| compound | symmetry | system | method | result |
|---|---|---|---|---|
| YRh | P63/mmc | - | r2SCAN | density 7.217 g/cm³; mean distance to the nearest neighbour 2.823 Å; lattice constant a 4.204 Å; lattice constant c 5.768 Å; mean distance from Rh to its 8 nearest neighbours 2.838 Å |
| Mo2Ag2CuAl3 | P4mm | - | r2SCAN | density 7.563 g/cm³; mean distance to the nearest neighbour 2.688 Å; lattice constant a 3.812 Å; lattice constant c 8.344 Å; mean distance from Mo to its 12 nearest neighbours 2.783 Å |
| CuAuS2F2 | P2/c | superlattice with a 2 + 2 repeat | r2SCAN+D3(BJ) | density 6.188 g/cm³; mean distance to the nearest neighbour 1.992 Å; lattice constant a 7.212 Å; lattice constant b 10.95 Å; lattice constant c 5.026 Å; β of the conventional cell 101.3 ° |
| KSbSTe | P2_1/m | - | PBEsol | density 4.449 g/cm³; mean distance to the nearest neighbour 2.877 Å; lattice constant a 7.363 Å; lattice constant b 4.235 Å; lattice constant c 8.076 Å; β of the conventional cell 108.2 ° |